DFT results

* VFe2Ni3 [No. 123], +2.4% biaxial strain in the (001) plane, other dimensions held: GGA-PBEsol (remark: doubtful) E_strained − E_unstrained 16.59 meV/atom
* AgCuIn [No. 139]: LDA calculated energy gap 0.00 eV
* Cs2SnBr4I2 [I4/mmm]: PET-MAD-S 1.6+D3(BJ) (machine-learned potential) volume 37.8 Å³/atom
* WFeNi6 [P4/mmm], at 10 GPa: GGA-PBEsol magnetic moment per atom 0.57 μB/atom
* Cu2ZnGeTe3Se [No. 1], P1 order with 42% unlike pairs: SevenNet-l3i5 (machine-learned potential) shear modulus (VRH average) 18.74 GPa, E_VRH 50.15 GPa, highest phonon frequency at q = 0 for the cell used in the calculation 229.4 cm-1, E − E(Cm order, 50% unlike pairs) 0.435 meV/atom, ν_VRH 0.338, longitudinal sound speed in the polycrystalline material 3.669 km s⁻¹
* D019 Fe3Ga [No. 194], +3% biaxial strain in the (0001) plane, other dimensions held: PBEsol+DMFT maximum dynamically screened moment of a d shell in the paramagnetic state 1.668 μ_B, maximum short-time (τ = 0) d-shell moment 2.289 μ_B, quasiparticle mass enhancement 1/Z 4.370
* BaLaFeRuO6 [No. 82]: r²SCAN a-axis lattice constant 5.600 Å, unit-cell parameter c 8.020 Å, density 6.988 g/cc, average nearest-neighbor distance ⟨d_NN⟩ 2.119 Å
* FeIr2 [P21/m]: r²SCAN DOS near E_F (about ±0.4 eV) 0.816 states/eV per atom, maximum spin magnetic moment on a single atom 2.974 μ_B
* TaRu2P2 [P-3m1]: HSE06 calculated energy gap 0.00 eV
* LaAgO3 [Ama2]: SevenNet-l3i5 (machine-learned potential) shear modulus (VRH average) 35.14 GPa, E_VRH 93.06 GPa, ν_VRH 0.324, longitudinal sound speed in the polycrystalline material 4.621 km s⁻¹, transverse sound velocity v_t of the polycrystalline aggregate 2.357 km s⁻¹, θ_D^el 315.5 K
* RhCo2Ni8 [No. 12]: MS-B86bl calculated energy gap 0.00 eV
* HfPd4Al3 [No. 166]: r²SCAN heat of formation -0.84 eV per atom